{"compound": "Al2NP", "space_group": "P3m1", "method": "LDA", "ΔEf [eV per atom]": -0.81}
{"compound": "ilmenite CdSnO3", "space_group": "R-3", "method": "LAK", "remark": "doubtful: it includes the strain energy of another functional's geometry", "ΔEf [eV per atom]": -1.77}
{"compound": "TaC", "space_group": "P-62m", "method": "vdW-DF-cx", "ΔEf [eV per atom]": -0.20, "experimental value": "TaC (Fm-3m): formation enthalpy = -35 kcal/mol (298 K)"}
{"compound": "V₂Ti₃N₅", "space_group": "R-3m, #166", "method": "PBEsol", "ΔEf [eV per atom]": -1.66}
{"compound": "ZrHf₂BC₂", "space_group": "P3m1, #156", "method": "PBE", "ΔEf [eV per atom]": -0.81}
{"compound": "Ge5S8Se2", "space_group": "P-3m1", "method": "PBE+D3(BJ)", "ΔEf [eV per atom]": -0.30}
{"compound": "W₂Ta₂C₃N", "space_group": "Fmm2, #42", "method": "PW91", "remark": "doubtful: it includes the strain energy of another functional's geometry", "ΔEf [eV per atom]": -0.41}
{"compound": "TiZr₂Hf₂N₅", "space_group": "R-3m, #166", "method": "PBEsol", "ΔEf [eV per atom]": -1.95}